DFT results

Compound, Symmetry, Case, Theory, Remark, "[ρ(B) − ρ(0)]/ρ(0) (orbital, B ⊥ J, mean of three axes, Bλ = 100 T nm) [%]", "[ρ(B) − ρ(0)]/ρ(0) (orbital, B ⊥ J, mean of three axes, Bλ = 1000 T nm) [%]", Orbital Δρ∥/ρ0 averaged over three axes at Bℓ = 100 T·nm [%], Orbital Δρ∥/ρ0 averaged over three axes at Bℓ = 1000 T·nm [%]
hexagonal Zr₅AlPb₃, "P6₃/mcm, No. 193", r2SCAN-optimized geometry, r2SCAN + Boltzmann transport with a constant mean free path, not checked against measurements, 4.5, 84, 1.9, 27